Computed values

- Si (elemental silicon) (Fd3̄m, No. 227), Ga_Si at the (111) CTB, q = 0, impurity together with the carrier it contributes, as at high dopant concentration: r²SCAN (VASP) relaxation volume (far from the fault) 2.6 Å³
- gaseous NH2OH, name: hydroxylamine: binary-encounter-Bethe (BEB) theory on Hartree-Fock orbitals with an ωB97M-V threshold (remark: not checked against measurements) total electron-impact ionization cross section at 100 eV 4.45 Å², total electron-impact ionization cross section at 200 eV 3.77 Å², total electron-impact ionization cross section at 500 eV 2.33 Å², total electron-impact ionization cross section at 1000 eV 1.44 Å²
- tetragonal BaTiO3 (P4mm), Si on Ti's site: r²SCAN with HSE06 band edges + a polaron self-interaction correction (remark: the perfect host is probably unstable at 0 K; a charge may not be stable; such peaks were too low in GaN) emission peak if radiative (electron capture at charge +1) 1.10 eV
- monoclinic hafnium(IV) oxide (P2₁/c, No. 14), Ru replacing Hf, charge -1, spin 1/2, about C1 symmetry, nucleus: Ru with 6 O at 1.99 to 2.23 Å, part of the defect and with the most spin: PBEsol on HSE06 geometries (remark: not checked against measurements; the sign means little, as η is near 1) quadrupole coupling eQVzz/h of ¹⁰¹Ru 131 MHz
- BaPd2Sb2 (P4/nmm), r2SCAN structure: LAK + Boltzmann transport with a constant relaxation time (remark: the same calculation in r2SCAN missed its lab check on Hall coefficients for a constant mean free path; so anisotropic that a polycrystal's value can lie far from the mean) ordinary weak-field Hall coefficient at 295 K (negative if electron-like) (field along a) -0.199 ×10⁻¹⁰ m³/C, ordinary weak-field Hall coefficient at 295 K (negative if electron-like) (field along c) -1.60 ×10⁻¹⁰ m³/C, ordinary weak-field Hall coefficient at 295 K (negative if electron-like) (averaged over directions) -0.667 ×10⁻¹⁰ m³/C
- low-density amorphous InGaZnO₄ (4.75 g/cm³), O atom (neighbours Ga at 1.80 Å (which has 3 O), Ga at 1.86 Å (4 O), Zn at 2.01 Å (4 O); 2.18 Å from the defect) at an O vacancy (charge +2; the missing O was bonded to 1 In, 1 Ga and 1 Zn; nearest metals Zn at 1.9 Å, In at 2.2 Å, Ga at 2.5 Å, Ga at 3.2 Å and Ga at 3.3 Å): HSE06 ΔSCF on r²SCAN geometries (remark: not checked against measurements; a learned potential made the glass; without the cell's charged background, about 0.2 eV higher per unit of positive charge) core-level O 1s binding-energy shift (relative to its element's mean in the defect-free film) 1.08 eV
- 2H-moly disulfide (P6₃/mmc, No. 194), Na interstitial, using elemental reference phases for the atomic chemical potentials: HSE06 (remark: a lower state may be missing; not checked against measurements) formation energy with Fermi level in mid gap -0.27 eV, most stable charge with Fermi level in mid gap 1 e, formation energy with Fermi level at valence band top (charge +1) -0.99 eV
- amorphous InGaZnO_x (In/Ga/Zn molar ratio 3/1/1), O atom (bonded to 3 In; to 4 In without the defect; 3.44 Å from the defect) at interstitial H (charge +1; as a hydroxyl; nearest metals Ga at 2.5 Å, Zn at 2.6 Å, In at 2.7 Å, In at 2.9 Å and In at 3.1 Å): HSE06 on r²SCAN geometries (remark: such values missed their lab check; a learned potential made the glass) quadrupole coupling C_Q of ¹⁷O 3.34 MHz
- Cr3Si-type trimolybdenum silicide: PBEsol + Boltzmann transport (remark: the same calculation in r2SCAN missed its lab check) electron mean free path at 295 K, as ρλ over the phonon-limited resistivity 7.67 nm, current-weighted electron mean free path at 295 K 7.97 nm
- acetic acid adsorbed on bare α-MoO3(010), coverage 0.77 per nm², intact: r²SCAN+rVV10 deformation energy of the surface 0.08 eV, deformation energy of the adsorbate 0.03 eV, interaction energy of the deformed adsorbate and surface -0.67 eV, nonlocal dispersion term of the adsorption energy -0.24 eV
- an SnS-type monolayer of GeS, at +4% biaxial strain, relaxed from a polar start: PBEsol (remark: not checked against measurements) valence band maximum relative to the vacuum above -5.179 eV, conduction band minimum relative to the vacuum above -3.522 eV
- non-crystalline Ga₂O₃, Ga atom (bonded to 5 O; 3.19 Å from the defect) at interstitial H (charge +1; as a hydroxyl; nearest metals Ga at 2.5 Å, Ga at 2.6 Å, Ga at 2.6 Å, Ga at 3.2 Å and Ga at 3.3 Å): r2SCAN (remark: such values missed their lab check; a learned potential made the glass) quadrupole coupling C_Q of ⁷¹Ga -13.0 MHz, field-gradient asymmetry η 0.56
- β-trisilicon tetranitride (P6₃/m, No. 176), Mg–vacancy complex (Mg_Si–Va_N), on N bonded to 3 Si at 1.73 Å on average, magnetization 0 μB per cell at charge -1 and 1 μB per cell at charge -2: HISS (remark: this method missed its lab check) transition level above valence band (-1/-2) 4.89 eV, transition level below conduction band (-1/-2) 1.74 eV
- single gas-phase pair of neutral C and Bi atoms, ΔE = E_pair − ΣE_atom, lowest electronic state identified: scalar-relativistic r²SCAN (remark: not checked against measurements) interaction energy (0.2 Å apart) 7900.5 eV, interaction energy (0.25 Å apart) 4934.9 eV, interaction energy (0.3 Å apart) 3236.9 eV, interaction energy (0.35 Å apart) 2196.5 eV, interaction energy (0.4 Å apart) 1546.2 eV, interaction energy (0.45 Å apart) 1121.8 eV
- the gas-phase dissociative electron attachment e⁻ + NMe3 → CH2NMe2⁻ + H, parent molecule: trimethylamine: B2GP-PLYP-D3(BJ)//ωB97X-D3(BJ) (remark: not checked against measurements) thermochemical threshold energy at 0 K 4.17 eV
- reactant complex for gas-phase abstraction from RuCl₂(CO)₃ by atomic hydrogen to give RuCl(CO)₃ and HCl, doublet spin state: ωB97X-D3(BJ) Ru-Cl distance (bond that the reaction breaks) 2.31 Å, Ru-Cl Mayer bond order (bond that the reaction breaks) 1.01, H-Cl distance (bond that the reaction forms) 2.80 Å, H-Cl Mayer bond order (bond that the reaction forms) 0.00